Simulation summary

PBE+D3 predicts that Zn$_2$Hg$_2$S$_2$TeSe in Pm (remark: doubtful: it includes the strain energy of another functional's geometry) has a ZnHgSSe–ZnHgSTe mixing energy (P3m1 endmembers as reference) of 1.714 meV per atom. r2SCAN meta-GGA predicts that Zn$_4$Hg$_4$S$_4$Te$_3$Se in P3m1 (remark: doubtful: it includes the strain energy of another functional's geometry) has a ZnHgSSe–ZnHgSTe mixing energy (P3m1 endmembers as reference) of 1.537 meV per atom.